Q: What does HSE give for CrO6SbTi (space group P42nm)?
A: The Λ50 at 300 K (phonon BTE, HSE06) is 98.5 nm and the relative weight of the four-phonon channel in the scattering of phonons that carry heat, from HSE06-based Boltzmann transport at 300 K is 2.7 %.

Task: estimate the HSE result for murdochite-type MnNi6O8 (space group Fm-3m).
Answer: Λ50 at 300 K (phonon BTE, HSE06) 93.5 nm and relative weight of the four-phonon channel in the scattering of phonons that carry heat, from HSE06-based Boltzmann transport at 300 K 5.0 %

Q: What does HSE give for InScTe2 (space group R-3m)?
A: The Λ50 at 300 K (phonon BTE, HSE06) is 6.7 nm and the four-phonon contribution to the total scattering rate of heat-carrying phonons at 300 K (HSE06) is 21.51 %.

Q: What does HSE give for CrO6ScTe (space group P-31c)?
A: The Λ50 at 300 K (phonon BTE, HSE06) is 49.9 nm and the relative weight of the four-phonon channel in the scattering of phonons that carry heat, from HSE06-based Boltzmann transport at 300 K is 2.5 %.

Task: estimate the HSE result for CuFeO6Pr2 (space group P21/c).
Answer: Λ50 at 300 K (phonon BTE, HSE06) 58.6 nm and relative weight of the four-phonon channel in the scattering of phonons that carry heat, from HSE06-based Boltzmann transport at 300 K 4.1 %

Task: estimate the HSE result for LiNiO4V (space group Imma).
Answer: Λ50 at 300 K (phonon BTE, HSE06) 24.9 nm and relative weight of the four-phonon channel in the scattering of phonons that carry heat, from HSE06-based Boltzmann transport at 300 K 8.0 %

Q: What does HSE give for orthorhombic As2Ni3O8?
A: The Λ50 at 300 K (phonon BTE, HSE06) is 68.5 nm, the relative weight of the four-phonon channel in the scattering of phonons that carry heat, from HSE06-based Boltzmann transport at 300 K is 2.8 % and the relative increase in HSE06 κph at T = 300 K with all elements monoisotopic is 0.87 %.

Task: estimate the HSE result for orthorhombic La2O5Ti.
Answer: Λ50 at 300 K (phonon BTE, HSE06) 19.7 nm, relative weight of the four-phonon channel in the scattering of phonons that carry heat, from HSE06-based Boltzmann transport at 300 K 10.2 % and relative increase in HSE06 κph at T = 300 K with all elements monoisotopic 0.2 %

Q: What does HSE give for AlCrMgO4 spinel (space group Imma)?
A: The Λ50 at 300 K (phonon BTE, HSE06) is 131.0 nm and the relative weight of the four-phonon channel in the scattering of phonons that carry heat, from HSE06-based Boltzmann transport at 300 K is 2.1 %.

Q: What does HSE give for Mn4O9Ta2 (space group P-3c1)?
A: The Λ50 at 300 K (phonon BTE, HSE06) is 29.3 nm and the relative weight of the four-phonon channel in the scattering of phonons that carry heat, from HSE06-based Boltzmann transport at 300 K is 9.5 %.

Task: estimate the HSE result for orthorhombic perovskite GaGdO3.
Answer: Λ50 at 300 K (phonon BTE, HSE06) 55.5 nm and relative weight of the four-phonon channel in the scattering of phonons that carry heat, from HSE06-based Boltzmann transport at 300 K 6.0 %

Task: estimate the HSE result for ScMo2O6 (space group P21).
Answer: Λ50 at 300 K (phonon BTE, HSE06) 54.5 nm, relative weight of the four-phonon channel in the scattering of phonons that carry heat, from HSE06-based Boltzmann transport at 300 K 4.1 % and relative increase in HSE06 κph at T = 300 K with all elements monoisotopic 1.07 %

Task: estimate the HSE result for Zr3PdC (space group Cmcm).
Answer: Λ50 at 300 K (phonon BTE, HSE06) 24.5 nm, relative weight of the four-phonon channel in the scattering of phonons that carry heat, from HSE06-based Boltzmann transport at 300 K 4.6 % and relative increase in HSE06 κph at T = 300 K with all elements monoisotopic 8.7 %

Q: What does HSE give for α-CuI2O6?
A: The Λ50 at 300 K (phonon BTE, HSE06) is 12.4 nm and the relative weight of the four-phonon channel in the scattering of phonons that carry heat, from HSE06-based Boltzmann transport at 300 K is 17.4 %.

Q: What does HSE give for Ga2OSc4 (space group I4/mmm)?
A: The Λ50 at 300 K (phonon BTE, HSE06) is 20.2 nm and the relative weight of the four-phonon channel in the scattering of phonons that carry heat, from HSE06-based Boltzmann transport at 300 K is 16.6 %.

Task: estimate the HSE result for CaCrTeO6 (space group Cc).
Answer: Λ50 at 300 K (phonon BTE, HSE06) 27.5 nm and relative weight of the four-phonon channel in the scattering of phonons that carry heat, from HSE06-based Boltzmann transport at 300 K 2.9 %

Q: What does HSE give for Ag2CoCuO4 (space group P2/m)?
A: The Λ50 at 300 K (phonon BTE, HSE06) is 58.7 nm and the relative weight of the four-phonon channel in the scattering of phonons that carry heat, from HSE06-based Boltzmann transport at 300 K is 14.2 %.

Q: What does HSE give for FeLi4Ni3O16P4 (space group Pm)?
A: The Λ50 at 300 K (phonon BTE, HSE06) is 14.0 nm and the relative weight of the four-phonon channel in the scattering of phonons that carry heat, from HSE06-based Boltzmann transport at 300 K is 8.9 %.

Task: estimate the HSE result for double perovskite CrMn2O6Sb.
Answer: Λ50 at 300 K (phonon BTE, HSE06) 44.2 nm and relative weight of the four-phonon channel in the scattering of phonons that carry heat, from HSE06-based Boltzmann transport at 300 K 23.5 %

Task: estimate the HSE result for F2OV (space group Cc).
Answer: Λ50 at 300 K (phonon BTE, HSE06) 7.2 nm and relative weight of the four-phonon channel in the scattering of phonons that carry heat, from HSE06-based Boltzmann transport at 300 K 19.2 %

Q: What does HSE give for HfO4V (space group C2/m)?
A: The Λ50 at 300 K (phonon BTE, HSE06) is 49.8 nm and the relative weight of the four-phonon channel in the scattering of phonons that carry heat, from HSE06-based Boltzmann transport at 300 K is 8.6 %.

Task: estimate the HSE result for NiO5RaY2 (space group Immm).
Answer: Λ50 at 300 K (phonon BTE, HSE06) 8.9 nm and relative weight of the four-phonon channel in the scattering of phonons that carry heat, from HSE06-based Boltzmann transport at 300 K 9.0 %

Q: What does HSE give for BaGe4O9 (space group P321)?
A: The Λ50 at 300 K (phonon BTE, HSE06) is 14.8 nm and the relative weight of the four-phonon channel in the scattering of phonons that carry heat, from HSE06-based Boltzmann transport at 300 K is 10.1 %.

Task: estimate the HSE result for MgNi4O8 (space group R-3m).
Answer: Λ50 at 300 K (phonon BTE, HSE06) 74.1 nm and relative weight of the four-phonon channel in the scattering of phonons that carry heat, from HSE06-based Boltzmann transport at 300 K 2.8 %

Task: estimate the HSE result for MnSSe4Zn4 (space group Imm2).
Answer: Λ50 at 300 K (phonon BTE, HSE06) 196.7 nm and relative weight of the four-phonon channel in the scattering of phonons that carry heat, from HSE06-based Boltzmann transport at 300 K 13.7 %

Task: estimate the HSE result for Ca2In2La2N (space group I41/amd).
Answer: Λ50 at 300 K (phonon BTE, HSE06) 16.7 nm and relative weight of the four-phonon channel in the scattering of phonons that carry heat, from HSE06-based Boltzmann transport at 300 K 9.4 %

Q: What does HSE give for Cu2FeGeSe4 (space group I-42m)?
A: The Λ50 at 300 K (phonon BTE, HSE06) is 148.3 nm and the relative weight of the four-phonon channel in the scattering of phonons that carry heat, from HSE06-based Boltzmann transport at 300 K is 14.7 %.

Task: estimate the HSE result for O4TaV (space group I41md).
Answer: Λ50 at 300 K (phonon BTE, HSE06) 74.0 nm, relative weight of the four-phonon channel in the scattering of phonons that carry heat, from HSE06-based Boltzmann transport at 300 K 5.3 % and relative increase in HSE06 κph at T = 300 K with all elements monoisotopic 0.04 %